Simulation summary

Zn₃O(SO₄)₂ (space group #11), O self-interstitial by HSE06 => transition level above valence band (+2/+1) 0.33 eV, transition level below conduction band (+2/+1) 5.29 eV, transition level above valence band (+1/0) 0.88 eV, transition level below conduction band (+1/0) 4.74 eV, transition level above valence band (0/-2) 3.07 eV, transition level below conduction band (0/-2) 2.54 eV
CaCuSF (space group #129), F vacancy defect by HSE06 => transition level above valence band (+1/0) 2.11 eV, transition level below conduction band (+1/0) 0.78 eV
LaNbO4 (space group I41/a), W on Nb's site by HSE06 => transition level above valence band (+1/0) 4.29 eV, transition level below conduction band (+1/0) 1.49 eV
Sr₂TeF₂ (space group #139), F-on-Te antisite defect by r²SCAN with HSE06 band edges => transition level above valence band (+1/0) 2.22 eV, transition level below conduction band (+1/0) 0.90 eV, transition level above valence band (0/-1) 2.96 eV, transition level below conduction band (0/-1) 0.17 eV
γ-TeO₂, Li at an interstitial site by r²SCAN with HSE06 band edges (remark: further charges may be stable) => transition level above valence band (+1/0) 3.33 eV, transition level below conduction band (+1/0) 0.91 eV
Si2(CN2)N2 (space group Aea2), interstitial N by HSE06 => transition level above valence band (+1/0) 1.63 eV, transition level below conduction band (+1/0) 4.16 eV, transition level above valence band (0/-1) 2.27 eV, transition level below conduction band (0/-1) 3.52 eV, transition level above valence band (-1/-2) 3.58 eV, transition level below conduction band (-1/-2) 2.21 eV
BaTiO₃ (space group #20), Ti-site Al, at (0.03, 0, 0), Wyckoff 4a by HSE06 => transition level above valence band (+1/-1) 0.68 eV, transition level below conduction band (+1/-1) 2.92 eV
AlN, N-site P by HSE06 (remark: further charges may be stable) => transition level above valence band (+4/+3) 0.01 eV, transition level below conduction band (+4/+3) 5.59 eV, transition level above valence band (+3/+2) 0.27 eV, transition level below conduction band (+3/+2) 5.33 eV, transition level above valence band (+2/+1) 0.62 eV, transition level below conduction band (+2/+1) 4.98 eV